{"formula": "Ge(111), with one H on each top Ge atom", "case": "etch step (*Ge)3GeH + HBr(g) → (*Ge)3GeBr + H2(g) (HBr replacing H), 1.25 nm² cell", "xc": "HSE06-D3(BJ)//r2SCAN+rVV10 with a ωB97M-V cluster correction", "remark": "r2SCAN+rVV10 missed its lab check on barriers", "barrier height ΔE‡ above the adsorbed pre-reaction complex [eV]": 1.18, "barrier height relative to the separated reactants [eV]": 1.04, "reverse barrier height measured from the adsorbed product state [eV]": 1.99, "effective activation energy Ea,eff (largest rise from any state to any subsequent state, desorption included) [eV]": 1.18}
{"formula": "decomposition of chemisorbed or physisorbed AlCl₂F to surface-bound AlClF and Cl on Al/Ni-terminated NiAl(110)", "xc": "harmonic transition-state theory on r2SCAN+rVV10//rev-vdW-DF2", "remark": "the same calculation in rev-vdW-DF2 missed its lab check on barriers", "log10 of the rate constant of the forward reaction in s⁻¹ at 200 °C": 8.9, "log10 of the rate constant of the forward reaction in s⁻¹ at 300 °C": 9.7, "log10 of the rate constant of the forward reaction in s⁻¹ at 400 °C": 10.2, "log10 kb (s⁻¹ per site, unit coverages) at 300 °C": 10.8, "log10 of the reactive sticking probability at 300 °C": 0.0}
{"formula": "B3-type GaN with cation-site occupancies of 12.5% Zn and 12.5% Ti", "case": "σ = 0, single SQS configuration, Ga₃₆Zn₆Ti₆N₄₈", "xc": "r2SCAN+rVV10", "remark": "not checked against measurements", "lattice constant a [Å]": 4.512}
{"formula": "the reaction TiF4* + AlH3* → AlH3F* + TiF3* on Al-terminated Al3Ti(110)", "xc": "rev-vdW-DF2", "remark": "this method missed its lab check", "activation energy relative to the separately adsorbed reactants [eV]": 1.03}
{"formula": "gas-phase ion-pair formation e⁻ + HfCp(NH2) → Hf(NH2)⁺ + Cp⁻ + e⁻", "xc": "CCSD(T)//ωB97X-D3(BJ)", "remark": "not checked against measurements", "minimum energy thermochemically required for the reaction at 0 K [eV]": 8.80}
{"formula": "a-InGaZnO (In:Ga:Zn = 3:2:1)", "case": "O atom (bonded to 3 Ga; to 1 In and 2 Ga without the defect; 3.52 Å from the defect) at interstitial H (charge -1; as a hydroxyl; nearest metals In at 2.6 Å, In at 2.7 Å, In at 2.9 Å, In at 2.9 Å and Ga at 3.2 Å)", "xc": "r2SCAN", "remark": "such values missed their lab check; a learned potential made the glass; it may ionize in a larger cell; metals trap two of the electrons, and in HSE06 such forms are almost never as stable as charge +1; the sign means little, as η is near 1", "¹⁷O QCC (C_Q) [MHz]": -2.48, "quadrupole asymmetry parameter η": 0.92}
{"formula": "InF3(01-12)", "case": "reaction In* + F* + Zn(C2H5)2(g) → In(C2H5)* + ZnF(C2H5)(g) at a top In atom (originally bonded to 6 F), 1.17 nm² cell", "xc": "HSE06-D3(BJ)//r2SCAN+rVV10", "remark": "not checked against measurements; a state may be metastable", "energy of reaction for ligand uptake [eV]": 0.17}
{"formula": "ZrCuGeAs", "sg": "P4/nmm, No. 129", "case": "after r2SCAN structural relaxation", "xc": "PBEsol + Boltzmann transport with a constant mean free path", "remark": "the same calculation in r2SCAN missed its lab check; a component's sign depends on the scattering that is assumed; so anisotropic that a polycrystal's value can lie far from the mean", "ordinary RH at 295 K (H ∥ a, low-field limit, negative if electron-like) [×10⁻¹⁰ m³/C]": -18.1, "low-field ordinary Hall coefficient RH at 295 K for B ∥ c [×10⁻¹⁰ m³/C]": -2.67, "directionally averaged low-field Hall coefficient R0 at T = 295 K [×10⁻¹⁰ m³/C]": -13.0}
{"formula": "gas-phase dissociative electron attachment e⁻ + BMeEt → BMe + C2H5⁻", "xc": "CCSD(T)//ωB97X-D3(BJ)", "remark": "not checked against measurements", "minimum energy thermochemically required for the reaction at 0 K [eV]": 3.14}
{"formula": "hydrogen-passivated Si(100)-2×1 surface with a single H on every dimer atom", "case": "surface Si atom (bonded to 3 Si, and to In of the adsorbate; level with the adsorbate-free surface's top heavy atom) beside the adsorbed product of the step Si-H* + InMe3 → Si-InMe2* + CH4, adsorbate coverage of 0.85 per nm²", "xc": "HSE06 ΔSCF on r2SCAN+rVV10 geometries", "remark": "its lab check passed, but had no case like this; the product may have lower forms", "Si 2p3/2 BE (vs. E_vac of the adsorbate-free surface, one-point calibration to experiment) [eV]": 103.79, "Si 2p3/2 BE shift from the substrate signal [eV]": -0.12}
{"formula": "rearranged form of amorphous SiO2 with OH", "case": "recoil ejection of O from the surface, single recoil event of 12.58 eV, O knocked outward at 0° to the surface normal, starting 1.59 Å below the highest atom, 2 O-Si bonds to the substrate, 1.45 nm² supercell at 0 K", "xc": "r2SCAN molecular dynamics", "remark": "a learned potential made the glass", "magnetisation integrated within the O's atomic spheres at t = 56.79 fs [μ_B]": 1.48, "magnetisation integrated within the O's atomic spheres at t = 68.79 fs [μ_B]": 1.56, "magnetisation integrated within the O's atomic spheres at t = 82.29 fs [μ_B]": 1.57, "magnetisation integrated within the O's atomic spheres at t = 94.29 fs [μ_B]": 1.57}
{"formula": "wurtzite GaN", "sg": "P63mc", "case": "Cl on N's site, in its lowest form at each charge", "xc": "DD-r2SCAN", "remark": "not checked against measurements", "lowest eigenvalue of the elastic dipole tensor in charge state +2, with the Fermi level at the VBM (positive for lattice expansion) [eV]": 14.5, "middle eigenvalue of the elastic dipole tensor, charge state +2, EF at the valence band maximum (positive for lattice expansion) [eV]": 20.7, "highest principal component of the elastic dipole tensor, P_max (charge state +2, Fermi level at the valence band maximum, positive for expansion of the host) [eV]": 20.7}
{"formula": "CdS", "sg": "F4̄3m, No. 216", "case": "(111) coherent twin boundary, rotation-type twin, boundary-to-boundary separation 34 Å", "xc": "TASK on r2SCAN geometries", "remark": "not checked against measurements", "calculated band gap of the unfaulted crystal [eV]": 2.653}
{"formula": "Cr/GaS monolayer with one upper-face S monovacancy (one Cr atom, no substrate)", "case": "at the site of strongest binding", "xc": "r2SCAN+rVV10", "Δz from the sheet mid-plane (positive upward) [Å]": 0.05, "q_Bader(Cr) [e]": 0.45, "atomic moment of chromium by Hirshfeld analysis [μ_B]": 2.11, "M_tot [μ_B]": 2, "nearest-neighbor Cr–Ga distance [Å]": 2.37, "nearest-neighbor Cr–S distance [Å]": 2.51}
{"formula": "Mo", "sg": "Im-3m", "case": "Al-Al pair (Al on Mo's site), 108-site supercell", "xc": "r2SCAN", "remark": "this method missed its lab check on indium's pairs in Cu and Ag; may not be converged with the k-mesh", "E_bind for the most energetically favourable geometry found (positive if bound) [eV]": 0.028}
{"formula": "isolated neutral H–B atom pair", "case": "lowest-lying state found, measured from the free-atom dissociation limit", "xc": "scalar-relativistic r2SCAN", "remark": "not checked against measurements", "potential energy of interaction with the atoms 0.25 Å apart [eV]": 112.5, "potential energy of interaction with the atoms 0.3 Å apart [eV]": 80.54, "potential energy of interaction with the atoms 0.35 Å apart [eV]": 58.64, "potential energy of interaction with the atoms 0.4 Å apart [eV]": 42.94, "potential energy of interaction with the atoms 0.45 Å apart [eV]": 31.37, "potential energy of interaction with the atoms 0.5 Å apart [eV]": 22.72}
{"formula": "gaseous Ga2(C7H13N2)2(Me)4 in the saturated vapor over solid Ga2(C7H13N2)2(Me)4 (C7H13N2 has SMILES CC(C)[N-]C1=NCCC1)", "case": "molecular crystal, sp. gr. P21/c, Z(primitive) = 2, assumed isotypic with the Al analogue", "xc": "PBE0-D4//rev-vdW-DF2", "remark": "the same calculation in rev-vdW-DF2 missed its lab check on differences between like compounds; melting and decomposition are ignored; this method overstates metal-organics' vapor pressures, on average over tenfold", "gas-phase mole fraction at the 1 Torr saturation temperature": 0.0089}
{"formula": "a single Cu adatom at a B step (with a triangular microfacet), with W in every second site of its edge, of Cu(111)", "xc": "r2SCAN+rVV10", "remark": "this method missed its lab check on metal adatoms; the adatom is partly embedded, or the surface buckles under it; the added element's arrangement is assumed", "ΔE_ads at the bottom of the step, from the free atom (negative for exothermic adsorption) [eV]": -4.143}
{"formula": "excess oxygen atom in a-Ta₅₀C₂₅N₂₅", "case": "avg. over cells, w/o ZPE", "xc": "r2SCAN", "remark": "not checked against measurements; a most stable site has a host atom moved to another place, and a lower one may have been missed; a learned potential made the glass", "solution energy per atom at the most stable site relative to triplet O₂ gas [eV]": -3.89}
{"formula": "O-precovered Ru(0001) (0.25 ML, hcp sites, 2×2)", "case": "C atom (in C9H15Pt; bonded to 3 C and Pt, and to Ru of the surface) of the adsorbed product of the step Pt(MeCp)Me3 → C9H15Pt* + H* (Pt(MeCp)Me3 dissociates at a C-H bond of the ring's methyl), adsorbate coverage of 0.99 per nm²", "xc": "r2SCAN ΔSCF on r2SCAN+rVV10 geometries", "remark": "its lab check passed, but had no case like this; the product may have lower forms", "C 1s binding energy (referenced to the Fermi level, calibrated to one measured line) [eV]": 284.78}
{"formula": "the reaction Me-amd* → CH3NC(CH2)NCH3* + H* on Si-terminated IrSi(011) (axes b < a < c)", "case": "Me-amd: N,N'-dimethylacetamidinate", "xc": "RPBE//rev-vdW-DF2", "remark": "not checked against measurements", "reaction energy relative to isolated adsorbed species, without coadsorbate interactions [eV]": 1.13}
{"formula": "gaseous Rh(C2H4)2", "case": "name: bis(ethylene)rhodium", "xc": "CCSD(T)//ωB97X-D3(BJ)", "remark": "not checked against measurements", "IP_vert [eV]": 7.11, "electron affinity (vertical) [eV]": 1.24, "adiabatic electron affinity Eea [eV]": 1.28, "vertical detachment energy of the anion [eV]": 1.42}
{"formula": "single lead adatom on suspended monolayer MoTe₂ (1H polytype) without defects", "xc": "rev-vdW-DF2 on r2SCAN+rVV10 geometries", "remark": "not checked against measurements", "penetration barrier through the sheet from the landing site [eV]": 3.65}
{"formula": "amorphous InGaZnO₄ cooled from the melt at 270 K/ps", "case": "In atom (with a share of the trapped electrons; neighbours O at 2.20, 2.23 and 2.25 Å; nearest metal Zn at 2.69 Å; 4.03 Å from the defect) at interstitial H (charge -1; as a hydroxyl; nearest metals Zn at 2.5 Å, Ga at 2.8 Å, In at 2.9 Å, Zn at 3.0 Å and Ga at 3.1 Å)", "xc": "HSE06 ΔSCF on r2SCAN geometries", "remark": "not checked against measurements; a learned potential made the glass; metals trap two of the electrons, and in HSE06 such forms are almost never as stable as charge +1; includes a lasting rearrangement of the glass; without the cell's charged background, about 0.2 eV higher per unit of positive charge", "indium 3d core-level binding energy minus its mean value in the film without defects [eV]": -0.28}